compound; space group; theory; remark; result
Na2CuMnO4; P2/m; HSE06; -; sizes of the largest moments within atomic spheres (Mn) 3.28 μB
CaCu₂AlS₄; No. 121; HSE06; -; sizes of the largest moments within atomic spheres (Cu) 0.21 μB
CeZr₂MoO₈; No. 65; HSE06; -; sizes of the largest moments within atomic spheres (Mo) 1.08 μB
BaCe₂AgS₅; No. 140; HSE06; HSE06 closes the semilocal gap, though in our runs on magnetic salts it nearly always widened so narrow a gap, so its electrons may have settled in another state; "sizes of the largest moments within atomic spheres (Ce) 0.81 μB; sizes of the largest moments within atomic spheres (S) 0.12 μB"